Within HSE, the As_Si–F_i pair in low quartz (SiO2) (charge-state-specific ground-state geometry) (remark: not checked against measurements) is found to have a hydrostatic strain-induced shift in formation energy for charge state q = 0 at ΔV/V = +1.5% of -84 meV, a change in defect formation energy at -2% biaxial strain in the (001) plane for charge state 0 of 216 meV, a change in defect formation energy at +2% biaxial strain in the (001) plane for charge state 0 of -194 meV, a ΔE_form (-1% strain, uniaxial stress ∥ [100], q = 0, most stable orientation) of 22 meV and a ΔE_form (+1% strain, uniaxial stress ∥ [100], q = 0, most stable orientation) of -69 meV.